DFT results

| formula | space group | system | theory | remark | result |
|---|---|---|---|---|---|
| trigonal CuIn | P-3m1, #164 | cell parameters taken from AuIn | TPSS | doubtful | mean Fermi velocity 8.584 10⁵ m/s |
| monoclinic ordered TiSi0.5Ge0.5 | P2/m, #10 | -3.6% strain along [100], no Poisson relaxation | PBEsol | doubtful | mean Fermi velocity 3.653 10⁵ m/s |
| tetragonal ordered Cd0.5Hg0.5S0.5Te0.5 | P4/mmm, #123 | cell parameters taken from GeHgSTe | WC | doubtful | mean Fermi velocity 7.749 10⁵ m/s |
| Ag2CuSn | P3m1 | - | r2SCAN | - | mean Fermi velocity 9.760 10⁵ m/s |
| HfN | P63/mmc | - | r2SCAN | doubtful | mean Fermi velocity 5.152 10⁵ m/s |
| SnZnPF | P4/mmm | - | PBEsol | doubtful | mean Fermi velocity 8.730 10⁵ m/s |
| MnFeNi2 | I-4m2 | +3.6% biaxial strain in the (001) plane, other dimensions held | PBEsol | not the ground state | mean Fermi velocity 2.868 10⁵ m/s; largest spin moment on one atom 3.271 μB; energy relative to the unstrained cell 31.68 meV/atom; mean in-plane stress, positive in tension 11.90 GPa |
| hexagonal CoCuAl2 | P-6m2, #187 | - | PBE | doubtful | mean Fermi velocity 4.214 10⁵ m/s |
| tetragonal NiIn2 | I4/mmm, #139 | - | PBE+SOC | doubtful | mean Fermi velocity 7.048 10⁵ m/s |
| cubic Co2VSi | Fm-3m, #225 | - | LDA | doubtful | mean Fermi velocity 1.871 10⁵ m/s; spin polarisation near the Fermi level -18.42 % |
| tetragonal AgGaSeTe | P4mm, #99 | cell parameters taken from InGaSeTe | PBEsol | - | mean Fermi velocity 5.728 10⁵ m/s |
| CsCl-type AuLi | Pm-3m | - | PBE | doubtful | mean Fermi velocity 9.081 10⁵ m/s |
| cubic CuAgO | F-43m, #216 | - | PBE | - | mean Fermi velocity 1.243 10⁵ m/s |
| NiAs-type chromium antimonide | - | - | r2SCAN+rVV10 | doubtful | mean Fermi velocity 5.792 10⁵ m/s |
| MgAu3 | Pm-3m | - | LDA | doubtful | mean Fermi velocity 10.18 10⁵ m/s |
| orthorhombic ordered NbAs0.5P0.5 | Imm2, #44 | (100)-plane biaxial strain: -1% | PBE+SOC | doubtful: the k-mesh, or the interpolation on it, may be too coarse | mean Fermi velocity 3.038 10⁵ m/s |